{"compound": "H diffusion along the Σ5(310)[001] symmetric tilt GB in bcc Mo", "method": "r2SCAN", "remark": "this method missed its lab check", "substitutional hydrogen energy relative to the most stable hydrogen state there [eV]": 1.81, "relative stability of the H interstitial (energy above the lowest-energy H state there) [eV]": 0.00}